Within hybrid DFT (HSE06), Mo on Zn's site in wurtzite ZnO (P63mc) (in its lowest form at each charge) (remark: not checked against measurements) is found to have a defect relaxation volume in charge state +3 at E_F = E_VBM of 17.9 Å³, a V_rel (q = +3, E_F = CBM) of 25.7 Å³, a sensitivity of the defect formation energy to biaxial tensile strain in the (001) plane, charge state +3, electron chemical potential at the VBM of -260 meV/%, a strain derivative of the defect formation energy for uniaxial stress along [100] (tensile strain positive), charge state +3, E_F at the VBM, minimum over defect orientations of -74 meV/% and a formation energy change per unit tensile strain under [100] uniaxial stress, highest value over orientations, q = +3, E_F at the valence band maximum of -71 meV/%.

The (As_{Si} + P_{Si}) complex in α-quartz SiO₂ (P3₂21, #154) (charge -1, spin 1/2, about C1 symmetry, nucleus: O with 1 Si at 1.59 Å and 1 As at 1.82 Å, 1.82 Å from the atom with the most spin) was studied in r2SCAN on HSE06 geometries (remark: this charge is never the stable one), where its ¹⁷O quadrupolar coupling constant C_Q equals -6.70 MHz and its spin density integrated over the atom's Voronoi cell equals 0.051 electrons.

the F⁻ + YCl₂ dissociation channel of isolated YFCl₂⁻ was studied in ωB97M-V//ωB97X-D3(BJ) (remark: not checked against measurements), where its reaction energy for dissociation at 0 K equals 4.75 eV.

a freestanding HfO₂ membrane with (110) faces and 8 cation layers, derived from the tetragonal P42/nmc polymorph (3.6 x 3.6 x 5.2 Å reference cell for hkl, uncovered surfaces) was studied in one-shot HSE06 on r2SCAN+rVV10 orbitals and geometries (remark: not checked against measurements; it may have no barrier to the lower form; only metastable; the k-mesh can miss a band edge), where its electron affinity (EA) based on the bulk conduction band edge, averaged over the top and bottom surfaces equals 2.58 eV.

the gas-phase dissociative ionization e⁻ + Nb(O)Me3 → Nb(O)Me2⁺ + CH3 + 2 e⁻ was studied in CCSD(T)//ωB97X-D3(BJ) (remark: not checked against measurements; some of this molecule's thresholds have a large triples correction), where its thermodynamic threshold energy at 0 K equals 10.45 eV.

The reaction Si-H + HBr → Si-Br + H2 of one molecule with one Si-H bond in Si₄₄N₆₂H₂₆ model of a-SiN:H with 20% hydrogen content (at one 1.48 Å bond picked for a low transition state, with the attacked Si bonded to H at 1.48, N at 1.72, N at 1.73 and N at 1.75 Å, and the leaving H to 1 Si, at the transition state) was studied in r2SCAN+rVV10 (remark: the glass is a bond-switching model), where its imag. freq. (rest of host fixed) equals 77 cm-1, its d(Si–H) between the attacked and leaving atoms equals 2.62 Å, its d(Si–Br) between the attacked atom and the Br from the molecule equals 3.61 Å, its d(Br_molecule–H_transferred) equals 2.59 Å and its internuclear distance r between the leaving and transferred H atoms equals 0.76 Å.

Within PBEsol ΔSCF on r2SCAN+rVV10 geometries, a Hf atom (in C9H24HfN3; bonded to 3 N, and to N of the surface) of the adsorbed product of the step Hf(NEtMe)4 → Hf(NEtMe)3* + NEtMe* on clean TiN(100) slab (coverage = 0.86/nm2) (remark: not checked against measurements; the product may have lower forms; less sure for a transition metal in a compound) is found to have a core-level Hf 4f7/2 binding-energy shift (relative to Hf bonded to 4 N in gaseous Hf(NEtMe)4, after adding the adsorbate-free surface's work function) of -1.47 eV.

Within hybrid DFT (HSE06), a Si atom (bonded to 1 N at 1.72 Å and 2 Si at 2.29 to 2.32 Å; 1.7 Å from the defect's centre; 1.0 Å into the Si from the interface) at an N dangling bond (backed by two Si) (charge 0; spin moment 1 μB; 0.2 Å into the Si from the interface) in a stack of nitrided SiO₂ film on the Si(110) substrate (remark: one small model of the interface; the defect has rebonded away from its first site) is found to have a q_IAO(Si) in the ground state of 0.36 e.

the Si adatom on the Ca/Si-terminated (101̄1) surface of R3̄m CaSi₂ (non-reconstructed surface, lowest-γ termination) was studied in RPBE (remark: the same calculation in r2SCAN missed its lab check on pure metals' adatoms; a lower path may exist; uses lower magnetic states in which it wasn't relaxed; this ideal face wouldn't be stable in equilibrium), where its migration barrier perpendicular to [010] equals 2.06 eV.

Within r2SCAN on HSE06 geometries, Cu on Ga's site in wurtzite GaN (P63mc) (charge +1, spin 3/2, about C3v symmetry, nucleus: Ga with 4 N at 1.94 to 1.95 Å, 5.51 Å from the atom with the most spin, mean of 3 alike) is found to have a C_Q(⁶⁹Ga) of -1.38 MHz and a spin density integrated over the atom's Voronoi cell of -0.001 electrons.

Within DD-RSH-CAM, a Ga_{Ge} center in alpha-quartz GeO₂ (remark: the host's gap may be too wide; this method missed its lab check) is found to have an acceptor ionization energy (0/−1) of 3.59 eV and an acceptor level (0/−1) below E_c of 5.08 eV.

Within r2SCAN molecular dynamics, the recoil ejection of SiH3 from the surface of Si(110), with one H on each top Si atom, then modified (added H: 4.8 per nm²) (1.25 nm² cell, 0 K, one simulation of a 4.104 eV kick along the outward normal to the whole SiH₃ unit, which is anchored by 1 Si-Si bond and whose Si sits 0.97 Å below the top atom) is found to have an instantaneous restoring force experienced by the SiH₃ moiety at time 11.73 fs of 1.90 eV/Å, an instantaneous restoring force experienced by the SiH₃ moiety at time 21.92 fs of 1.92 eV/Å, an instantaneous restoring force experienced by the SiH₃ moiety at time 37.24 fs of 1.65 eV/Å, an instantaneous restoring force experienced by the SiH₃ moiety at time 55.31 fs of 1.39 eV/Å and an instantaneous restoring force experienced by the SiH₃ moiety at time 79.51 fs of 0.6 eV/Å.

Within r2SCAN with HSE06 band edges, a Ru_{B} center in Al₇BN₈ (Cm, #8) (alloy with ordered site occupancies) (remark: less sure for a partly filled d or f shell; the host's gap may be too narrow) is found to have a double acceptor level (−1/−2) above E_v of 4.11 eV and a double acceptor level (−1/−2) below E_c of 0.97 eV.

Within DFT (r2SCAN), an O atom (bonded to 2 In, 1 Ga and 1 Zn; 3.48 Å from the defect) at an O vacancy (charge +2; the missing O was bonded to 1 In, 1 Ga and 2 Zn; nearest metals Zn at 1.9 Å, Ga at 2.0 Å, In at 2.0 Å, Zn at 2.7 Å and Zn at 3.7 Å) in amorphous phase of In-Ga-Zn-O with 2:1:1 cation stoichiometry (remark: not checked against measurements; a learned potential made the glass; includes a lasting rearrangement of the glass; without the cell's charged background, about 0.2 eV higher per unit of positive charge; with the core hole its sign may differ) is found to have an O 1s binding energy shift in the initial-state approximation, relative to the O mean in the pristine film of 0.27 eV and an initial-state chemical shift of the O 1s XPS binding energy from the same atom's defect-free value of 0.30 eV.

wz-GaN with a cation-site La concentration of 33.3% ((0001) film, -1% biaxial strain, one Ga₃₂La₁₆N₄₈ SQS) was studied in r2SCAN+rVV10, where its average Bader charge of Ga equals 1.59 e, its average Bader charge of La equals 1.82 e and its average Bader charge of N equals -1.67 e.

wz-GaN with a cation-site La concentration of 8.33% ((0001) epitaxial film, biaxial strain of +3%, alloy modelled by one Ga₄₄La₄N₄₈ SQS, spatially uniform P reversal passing through hexagonal BN-like layers) was studied in r2SCAN+rVV10 (remark: this method missed its lab check; real films switch at far lower fields), where its intrinsic coercive field from the maximum slope of the switching path, forward equals 32.5 MV/cm and its E_c (intrinsic, max. path slope, backward) equals 32.3 MV/cm.

Butanethiol adsorbed on amorphous Si₂N₂O surface model with NH₂, OH and NH groups at respective areal densities of 1.7, 3.4 and 3.4 nm⁻² (surface cell area 1.18 nm², p = 10 Pa) was studied in transition-state theory on r2SCAN+rVV10 (remark: not checked against measurements; one patch of a glass that a learned potential made; the slab has a lower form), where its log10 θ_eq of the intact molecule at 250 °C, neglecting reactions equals -6.6.

a single gas-phase pair of neutral Sc and Lu atoms (lowest-energy spin-unrestricted solution found) was studied in scalar-relativistic r2SCAN, where its expectation value of the S² operator with the atoms 0.7 Å apart equals 2.01, its expectation value of the S² operator with the atoms 0.8 Å apart equals 2.02, its expectation value of the S² operator with the atoms 0.9 Å apart equals 0.00, its expectation value of the S² operator with the atoms 1 Å apart equals 0.00, its expectation value of the S² operator with the atoms 1.1 Å apart equals 6.01 and its expectation value of the S² operator with the atoms 1.2 Å apart equals 6.01.

Within DFT (r2SCAN), an O atom (neighbours Ga at 1.90 Å (which has 4 O), Ga at 1.95 Å (5 O), Ga at 2.01 Å (5 O), Zn at 2.03 Å (5 O)) in gallium zinc oxide (amorphous, 5 Ga per 1 Zn) (pristine, quenched model 1) (remark: not checked against measurements; a learned potential made the glass) is found to have an O 1s binding energy shift in the initial-state approximation, relative to the O mean in the pristine film of 0.43 eV.

the reaction H2* → 2 H* on Si-terminated MnP-type RhSi(011) (axes b < a < c) was studied in optB88-vdW//rev-vdW-DF2 (remark: not checked against measurements), where its energy of reaction with all species adsorbed separately equals -0.55 eV.

Within r2SCAN+rVV10 on rescaled r2SCAN geometries, Br trapped at a vacancy of Si in TiSi2 (Fddd) (Br next to 5 Ti and 9 Si) (remark: not checked against measurements) is found to have a binding energy E_b between the vacancy and the Br interstitial (zero-point vibrations omitted, positive if binding is favourable) of 4.91 eV and a trapping energy of interstitial bromine at the vacancy (positive if trapping is favourable, including r2SCAN zero-point energy) of 4.91 eV.

gaseous WO(NMe2)⁺ (singlet, cation of: (dimethylamido)oxotungsten) was studied in ωB97M-V//ωB97X-D3(BJ) (remark: a ground state's spin is unsure; spin-contaminated), where its ΔE(singlet → triplet) excluding zero-point energy equals 0.00 eV.

the self-trapped-hole peroxide state (q = +2) in a-In-Ga-Zn-O with In:Ga:Zn = 3:1:2 (localized within a few Å of a VBM O site, initial d(O–Zn) = 1.86, 1.92, 1.96 Å, E_F = E_CBM, vs. the pristine film) was studied in DD-PBE0 (remark: a learned potential made the glass; not checked against measurements, and a related check on crystals missed; one site in one model), where its defect formation energy E^f[X^q] for q = +2 equals 3.20 eV.

the gas-phase electron-impact dissociative ionization e + BFCl₂ → BCl₂⁺ + F + 2e was studied in ωB97M-V//ωB97X-D3(BJ) (remark: not checked against measurements), where its thermodynamic threshold energy at 0 K equals 14.37 eV.